DFT results

Compound	Symmetry	Case	Functional	Remark	Result
amorphous In-Ga-Zn-O (In:Ga:Zn = 3:2:1)	-	O atom (bonded to 2 Ga and 1 Zn; 2.56 Å from the defect) at interstitial H (charge -1; as a hydroxyl; nearest metals Zn at 2.4 Å, Ga at 2.4 Å, Ga at 2.5 Å, Ga at 2.7 Å and In at 2.9 Å)	HSE06 on r²SCAN geometries	such values missed their lab check; a learned potential made the glass; metals trap two of the electrons, and in HSE06 such forms are almost never as stable as charge +1; includes a lasting rearrangement of the glass	nuclear quadrupole coupling constant C_Q of ¹⁷O 5.95 MHz
an O vacancy holding one H in amorphous In-Y oxide (In:Y = 5:1)	-	mean over sites	r2SCAN meta-GGA	a learned potential made the glass; not checked against measurements; in r2SCAN it would probably ionise first at some sites	min. single-hop energy barrier for hydroxyl formation from H bound to metal, charge state +1 1.16 eV; lowest saddle-point energy relative to the initial site for one H hop between metals, q = +1 1.35 eV
gas-phase ion-pair formation e⁻ + Bi(NMe2)2 → Bi(NMe2)⁻ + NMe2⁺ (rearranged) + e⁻	-	-	PBE0-D3(BJ)//ωB97X-D3(BJ)	not checked against measurements	thermodynamic threshold (T = 0 K) 6.22 eV
palladium at the coincidence-lattice interface of iridium (111) with the titanium-terminated (111) face of TiN	-	A = 1.02 nm² per solute, coincidence lattice of 16:13 surface meshes, azimuthal rotation 13.9°, TiN strained by 0.8% and 0.8%	RPBE	not checked against measurements; an idealized interface, with no sites tried inside the TiN	segregation energy at the preferred site with respect to the substitutional position in bulk Ir (negative = exothermic) -0.25 eV
MgZn7Se8	F-43m	interstitial W, an ordered alloy	r²SCAN with HSE06 band edges	a lower state may be missing; spin-orbit coupling matters here, and is left out; less sure for a partly filled d or f shell; an unsure finite-size correction; the host's gap may be too narrow	triple donor level (+3/+2) above E_v 0.85 eV; triple donor level (+3/+2) below E_c 1.65 eV
Co monomer at a close-packed step on Au(100)	-	-	transition-state theory on PBEsol with r²SCAN+rVV10's prefactor	the same calculation in r2SCAN+rVV10 missed its lab check on barriers	k_terrace per path for hopping (T = 25 °C) 2.2e-06 s⁻¹; k_terrace per path for hopping (T = 100 °C) 0.011 s⁻¹; k_terrace per path for hopping (T = 250 °C) 170 s⁻¹; k_terrace per path for hopping (T = 400 °C) 35000 s⁻¹
MgZnSe2	P-4m2	Ge on Zn's site, an ordered alloy	r²SCAN+rVV10	-	unpaired-electron count n_unp at a net charge of +2 0.0; unpaired-electron count n_unp at a net charge of +1 1; unpaired-electron count n_unp at a net charge of 0 0.0; m_loc(Ge), q = +1, PAW-sphere projection 0.17 μB
RuH2(PF3)4 on H/Ru(0001) at an H precoverage of 10.1 atoms/nm²	-	1.59 nm² of surface per periodic cell	rev-vdW-DF2	an adsorbed state may be short-lived; it may split as it lands; the search may have missed a lower arrangement of the layer	longest Ru-P bond length in the adsorbate 2.26 Å; longest F-P bond length in the adsorbate 1.58 Å; Ru–H bond distance in the adsorbate 1.65 Å